Simulation summary

## α-quartz silica, pair made of Si-site Sn and an interstitial H atom (Sn_{Si}–H_{i}), charge +1
DFT (r2SCAN) results
QTAIM charge of a single O atom 1.0 Å away from the defect centre: -1.45 e
QTAIM charge of a single O atom 2.0 Å away from the defect centre: -1.39 e
QTAIM charge of a single Si atom 2.6 Å away from the defect centre: 3.22 e
QTAIM charge of a single O atom 2.7 Å away from the defect centre: -1.39 e
QTAIM charge of a single O atom 2.8 Å away from the defect centre: -1.40 e
QTAIM charge of a single O atom 3.0 Å away from the defect centre: -1.61 e

## sapphire (alumina), pair made of O-site F and an interstitial H atom (F_{O}–H_{i}), charge 0
DFT (r2SCAN) results
QTAIM charge of a single O atom 2.7 Å away from the defect centre: -1.66 e
QTAIM charge of a single O atom 2.8 Å away from the defect centre: -1.67 e
mean QTAIM charge q(O) of 3 atoms 2.9 Å from the centre of the defect: -1.67 e
QTAIM charge of a single O atom 3.0 Å away from the defect centre: -1.67 e
QTAIM charge of a single Al atom 3.3 Å away from the defect centre: 2.51 e
QTAIM charge of a single Al atom 4.3 Å away from the defect centre: 2.51 e

## monoclinic hafnium oxide in P2_1/c, monoclinic, pair made of Hf-site Ti and the O self-interstitial (Ti_{Hf}–O_{i}), charge +2
DFT (r2SCAN) results
QTAIM charge of a single O atom 2.9 Å away from the defect centre: -1.27 e
mean QTAIM charge q(O) of 2 atoms 3.1 Å from the centre of the defect: -1.27 e
QTAIM charge of a single Hf atom 3.1 Å away from the defect centre: 2.65 e
QTAIM charge of a single Hf atom 3.3 Å away from the defect centre: 2.65 e
QTAIM charge of a single O atom 3.4 Å away from the defect centre: -1.35 e
QTAIM charge of a single Hf atom 3.5 Å away from the defect centre: 2.65 e

## bare amorphous InGaZnO4, O atom (in CHO2; bonded to C, and to In of the surface) of reacted HCOOH (split into CHO2 (on In and Zn) and H (on O)), coverage 0.86 per nm²
r2SCAN on r2SCAN+rVV10 geometries results
remark: one small patch, and a learned potential made the glass; other products may be lower
ground-state QTAIM charge of O: -1.26 e
net Bader charge of the core-ionized oxygen atom, core-hole charge included: -0.72 e
extra electrons in the adsorbate's Bader volumes with the core hole relative to the ground state (overestimate of charge transfer): 0.20

## monoclinic zirconia, missing O atom (v_{O}), charge +2, on the O site with 3 Zr at 2.05 to 2.16 Å
DFT (r2SCAN) results
QTAIM charge of a single O atom 3.3 Å away from the defect centre: -1.36 e
QTAIM charge of a single Zr atom 3.6 Å away from the defect centre: 2.66 e
mean QTAIM charge q(O) of 2 atoms 3.7 Å from the centre of the defect: -1.35 e
QTAIM charge of a single O atom 4.1 Å away from the defect centre: -1.33 e
mean QTAIM charge q(O) of 2 atoms 4.3 Å from the centre of the defect: -1.34 e
QTAIM charge of a single Zr atom 4.3 Å away from the defect centre: 2.66 e